Simulation summary

We ran r2SCAN on nickel at the coincidence-lattice interface of rhodium (111) with the titanium-terminated (111) face of TiN (optimal segregation site, A = 1.00 nm² per solute, coincidence lattice of 16:13 surface meshes, azimuthal rotation 13.9°, TiN strained by -0.4% and -0.4%) (remark: an idealized interface, with no sites tried inside the TiN) and found that its shortest Ni–Ti interatomic distance involving the solute is 2.35 Å, its shortest Ni–Rh interatomic distance involving the solute is 2.55 Å, its net atomic charge of the Ni solute (Bader) is -0.10 e, its μ_Hirshfeld(Ni solute) is 0.00 Bohr magnetons and its atomic volume of the Ni solute (Voronoi) is 13.3 Å3.